splitting of chemisorbed CH₃CH₂C into adsorbed CH₃CHC and a hydrogen adatom on Si-terminated Mo₅Si₃(110) was studied in rev-vdW-DF2, where its C-H distance in the transition state (breaking bond) equals 1.49 Å, its magnitude of the transition state's imaginary frequency (rigid slab) equals 727 cm-1, its net Bader charge on the adsorbate in the transition state equals -1.68 e and its zero-point correction to the forward barrier equals -0.12 eV.
Ir at the Si position (IrSi) in ZrSiO₄ (zirconium silicate) (I4₁/amd) was studied in r2SCAN, where its distance from the Ir atom to its nearest neighbour, O (charge 0) equals 1.86 Å, its displacement of the Ir atom from the lattice site (charge 0) equals 0.02 Å, its distance from the Ir atom to its nearest neighbour, O (charge -2) equals 1.96 Å, its displacement of the Ir atom from the lattice site (charge -2) equals 0.86 Å, its distance from the Ir atom to its nearest neighbour, O (charge -4) equals 1.98 Å and its displacement of the Ir atom from the lattice site (charge -4) equals 0.85 Å.
rock salt GaN with Li on 8.33% of the cation sites and Zr on 16.7% of the cation sites (stress-free, one quasi-random Ga36Zr8Li4N48 cell) was studied in LDA (remark: not checked against measurements), where its lattice constant a equals 4.277 Å.
solid Zr(iPr-amd)2Cl2 (molecular crystal, space group P21/c, 8 formula units per primitive cell) was studied in PBE0-D4//rev-vdW-DF2 (remark: the same calculation in rev-vdW-DF2 missed its lab check on differences between like compounds), where its static sublimation energy (no vibrations) equals 115.1 kJ/mol, its sublimation enthalpy at 298 K (estimated as the static energy minus 2RT) equals 110.1 kJ/mol and its D4 dispersion part of the static sublimation energy equals 126.6 kJ/mol.
Within HSE06 on r2SCAN geometries, an O atom (bonded to 2 In and 1 Zn; to 3 In and 1 Zn without the defect; 2.06 Å from the defect) at interstitial H (charge +1; as a hydroxyl; nearest metals Zn at 2.6 Å, In at 2.7 Å, In at 3.0 Å, In at 3.0 Å and In at 3.0 Å) in non-crystalline In–Ga–Zn oxide with [In]:[Ga]:[Zn] = 2:1:1 (remark: such values missed their lab check; a learned potential made the glass; includes a lasting rearrangement of the glass) is found to have a quadrupole coupling C_Q of ¹⁷O of 2.74 MHz.
Within PBEsol on r2SCAN geometries, Cd on Al's site in CuAl2 (I4/mcm) (remark: not checked against measurements) is found to have a solution energy (against bulk Cd and bulk Al) of 0.69 eV.
Within binary-encounter-Bethe (BEB) theory on G0W0 levels//ωB97X-D3(BJ), gaseous Ni(EtCp)H (name: (ethylcyclopentadienyl)hydridonickel) (remark: not checked against measurements) is found to have a total electron-impact ionization cross section at 10 eV of 0.389 Å², a total electron-impact ionization cross section at 12 eV of 1.26 Å², a total electron-impact ionization cross section at 15 eV of 3.28 Å², a total electron-impact ionization cross section at 20 eV of 7.38 Å², a total electron-impact ionization cross section at 30 eV of 13.6 Å² and a total electron-impact ionization cross section at 50 eV of 19.1 Å².
Within rev-vdW-DF2, CH₂CH₂I on Mo(110) with 10.7 preadsorbed O atoms per nm² (1.12 nm² cell) (remark: this method missed its lab check on clean surfaces; the layer rearranges into a higher form than its reference, and a lower one may exist; an adsorbed state may be short-lived; the layer has a lower arrangement that the search missed) is found to have a change in adsorption energy from the clean surface (positive if weaker) of -0.02 eV.
the dissociation of an isolated AlCl(NiPr₂) molecule into Al(NiPr₂) and Cl⁻ upon capture of a free electron was studied in CCSD(T)//ωB97X-D3(BJ) (remark: not checked against measurements), where its thermochemical threshold energy at 0 K equals -0.23 eV.
the first transition state in the aqueous cleavage of the Ti-N bond of TiF3-NH2 (a cluster model of the oxidised surface of a nitride of Ti) by HF with H3O⁺ (3 further explicit waters, etchant at 1 mol/L, its parts already together, a path on which the metal first binds the new group; at this point: Ti-F forms and H transfer) was studied in B3LYP-D4/C-PCM, where its magnitude of the imaginary frequency equals 101 cm-1 and its Ti-F distance (forming bond) equals 2.540 Å.
Within r2SCAN molecular dynamics, the recoil ejection of GeH from the surface of Ge(100)-(2×1) with one OH and one H on each dimer, all OH on the same side of the dimer row (kick along the outward normal to the group GeH as a whole, which has 3 Ge-Ge bonds to the surface and whose Ge lies 2.12 Å below the highest atom, 1.28 nm² cell at 0 K, one trajectory after a recoil of 8.223 eV) is found to have a rise of the GeH (at 11.8 fs) of 0.54 Å, a rise of the GeH (at 23.8 fs) of 1.03 Å, a rise of the GeH (at 38.8 fs) of 1.54 Å, a rise of the GeH (at 55.3 fs) of 2.01 Å, a rise of the GeH (at 75.67 fs) of 2.52 Å and a rise of the GeH (at 98.26 fs) of 3.01 Å.
B on Si's site next to P on Si's site in Si2N2O (Cmc21) (in its lowest form at each charge) was studied in DD-r2SCAN (remark: its two charges lie on unlike sites or axes; not checked against measurements), where its transition level above valence band (+1/0) equals 1.20 eV, its pressure coefficient of the transition level's height above the valence band (+1/0) equals 57 meV/GPa and its pressure coefficient of the transition level's depth below the conduction band (+1/0) equals 6 meV/GPa.
Within rev-vdW-DF2, the reaction Ni(tmeda)Cl2* → Ni(CH3N(CH3)CH2CHN(CH3)CH3)Cl2* + H* on Ni(111) (tmeda: tetramethylethylenediamine) (remark: this method missed its lab check; the barrier may be far too high, as the path may not begin at the reactant's lowest pose; it probably has a faster way to split; only an estimate, as no saddle converged) is found to have an activation barrier from the adsorbed reactant of 1.50 eV and an energy of the transition state relative to the gas-phase reactant of -0.71 eV.
An O–Be defect pair (OAs–BeGa) in cubic gallium arsenide (charge 0, C3v symmetry, local vibrational mode: the 2nd highest of 3, 2-fold degenerate) was studied in r2SCAN, where its harmonic wavenumber equals 403 cm-1, its harmonic wavenumber (64-site cell, one k-point) equals 409 cm-1 and its harmonic wavenumber (¹⁸O in place of ¹⁶O at the defect's O) equals 382 cm-1.
A Si–Mg defect pair (SiN–MgSi) in β-silicon nitride (on the N site with 3 Si neighbours at a mean 1.73 Å, net spin 1 μB at charge 0 and 0 μB at charge -1, in a metastable form at charge 0) was studied in r2SCAN + one-dimensional multiphonon theory with HSE06 coupling (remark: it has rearranged away from the named sites; such values missed their lab check badly, and real capture can be far faster), where its direct multiphonon capture cross-section at 300 K (electron capture at charge 0) equals 1e-19 cm².
Within r2SCAN+rVV10, the ligand transfer Cl* + HCOOH → HCOO* + HCl, which hands HCOO to a top Hf atom (originally bonded to 4 O and 3 Cl) on chlorinated monoclinic HfO2(-111), with 9.2 Cl per nm² (1.31 nm² cell) (remark: not checked against measurements; a far lower form of the product probably exists; includes a rearrangement after desorption; includes the strain of a crowded layer; the product has a lower form) is found to have a desorption energy of the gaseous product of -0.24 eV.